Simulation summary

According to HSE, KZnN₃O₆ (No. 146) has a theoretical band gap of 4.00 eV.